{"formula": "Pt₂CuGa", "sg": "I4/mmm", "xc": "GGA-PBEsol", "C13 [GPa]": 190.4, "C33 [GPa]": 266.9, "C44 [GPa]": 84.50, "Poisson's ratio from the Hill-averaged bulk and shear moduli": 0.356, "aggregate compressional wave velocity V_P [km/s]": 4.470, "speed of sound (shear waves, polycrystal) [km/s]": 2.115}
{"formula": "ZrNiGe(001) surface", "sg": "Pnma", "case": "10.9 Å thick layer", "xc": "HISS", "D(E) averaged from about 0.2 eV below to about 0.2 eV above E_F [states/eV per atom]": 0.299}
{"formula": "MgTiIrAl", "sg": "F-43m", "xc": "LDA", "remark": "doubtful: it includes the strain energy of another functional's geometry", "formation enthalpy [eV per atom]": -0.67}
{"formula": "boron disulfide (BS₂)", "sg": "P2₁/c", "case": "Al at the B position (AlB) (site 1 of 2), 1 of 16 replaced", "xc": "PBE0", "calculated widest gap in the density of states around E_F [eV]": 3.772, "calculated energy of the lowest unoccupied state relative to the highest occupied state [eV]": 3.772}
{"formula": "C15 ScCo₂", "case": "neutral vacancy on the Co sublattice (VCo), simulation box of 24 atoms", "xc": "BEEF-vdW", "D(E) averaged from about 0.4 eV below to about 0.4 eV above E_F [states/eV per atom]": 1.103, "spin polarization near the Fermi level [%]": -46.67, "total magnetic moment per cell [μ_B]": 13.34, "maximum local spin moment [μ_B]": 1.204}
{"formula": "B-type lutetium oxide", "case": "S at the O position (SO) (site 2 of 5), 1 of 18 replaced", "xc": "GGA-PBEsol", "energy of substitution [eV]": 4.07}
{"formula": "Mo₃B₂", "sg": "P4/mbm", "case": "Ge at the Mo position (GeMo) (6-fold site), 16.7% Ge-doped", "xc": "HSE", "D(E) averaged from about 0.4 eV below to about 0.4 eV above E_F [states/eV per atom]": 0.363}
{"formula": "PbZr₃O₇", "sg": "P2₁/m", "case": "P at the O position (PO) (site 6 of 7), 1 of 28 replaced", "xc": "r²SCAN", "energy of substitution [eV]": 8.03}
{"formula": "LaPt₃Sb(100) surface", "sg": "I4mm", "case": "12.5 Å thick layer", "xc": "r²SCAN", "surface formation energy [J/m²]": 1.04}
{"formula": "YCo₂Si₂(100) surface", "sg": "I4/mmm", "case": "9.6 Å thick layer", "xc": "HSE", "D(E) averaged from about 0.2 eV below to about 0.2 eV above E_F [states/eV per atom]": 0.354}
{"formula": "Au2Cu", "sg": "I4/mmm", "case": "(001) surface, 5.7 Å film", "xc": "SevenNet-0 (machine-learned potential)", "surface formation energy [J/m²]": 0.76}
{"formula": "Ta3Nb2C2N3", "sg": "P3m1", "case": "neutral N vacancy (next to 6 Ta), 40-atom cell", "xc": "LDA", "D(E) averaged from about 0.4 eV below to about 0.4 eV above E_F [states/eV per atom]": 0.435}
{"formula": "Mg3Cd2ZnS6", "sg": "P3m1", "case": "Ga substituting for Zn, 1 in 4", "xc": "r²SCAN", "remark": "doubtful: the moment doesn't fit the electron count, so bands are partly filled on this k-mesh", "total magnetic moment per cell [μ_B]": 0.778, "maximum local spin moment [μ_B]": 0.183}
{"formula": "9R-BaRuO3", "sg": "R-3m", "case": "Pt substituting for Ru (site 1 of 2), 1 in 6", "xc": "HISS", "D(E) averaged from about 0.4 eV below to about 0.4 eV above E_F [states/eV per atom]": 0.214}
{"formula": "Sc₆Se₂S₃", "sg": "C2/m", "case": "Cl at the S position (ClS) (site 2 of 2), 1 of 9 replaced", "xc": "r²SCAN", "unit-cell parameter a [Å]": 6.410, "b [Å]": 11.14, "cell length c [Å]": 6.485, "average distance from the dopant site to its 6 nearest neighbors [Å]": 2.720, "change in average atomic volume [%]": -0.060}
{"formula": "Zn₇Al", "sg": "C2/m", "case": "neutral vacancy on the Al sublattice (VAl), simulation box of 32 atoms", "xc": "HISS", "D(E) averaged from about 0.4 eV below to about 0.4 eV above E_F [states/eV per atom]": 0.259}